Simulation summary

According to r2SCAN+rVV10, bilayer SnPHO₃ has a work of separation of 0.333 J/m², a shear stiffness of 45.6 GPa/nm and a gap between the layers' outermost nuclei of 1.465 Å.
According to r2SCAN+rVV10, ScB₂(0001) grown on WS₂(0001) (remark: this method failed a lab check: work of separation) has a work of separation of 2.45 J/m².